AgAu2Sn3 (Pnma, No. 62) was studied in r2SCAN, where its occupation n_5p per Sn atom equals 2.6 and its DOS-weighted average of E − EF over occupied Sn 5p states equals -3.43 eV.
Ag12Au3In (P4/mmm, No. 123) was studied in r2SCAN, where its ⟨ε2^inter⟩ (800–2500 nm) equals 26.